Calculations on an orthorhombic HfZr$_{2}$(001) slab [Cmcm, No. 63] (film thickness 12.7 Å) with DFT-PBEsol yield a density of electronic states g(E) within roughly 0.2 eV on either side of the Fermi level of 1.238 states/eV per atom.

Calculations on the (100) surface of Mg2HgZnSe4 [I-42m] (14.8 Å film) with HSEsol yield an electron affinity χ of 4.03 eV.

Calculations on tetragonal Hg$_{2}$In$_{3}$Li$_{3}$S$_{8}$ [P-4, No. 81] with SevenNet-0 (machine-learned potential) yield an average volume per atom of 24.3 A^3/atom.

Calculations on a hexagonal In$_{3}$Ir$_{2}$Sc$_{3}$(10-10) slab [P-62m, No. 189] (film thickness 12.8 Å) with HISS (remark: doubtful: it includes the strain energy of another functional's geometry) yield a γ$_{surf}$ of 1.74 J/m2.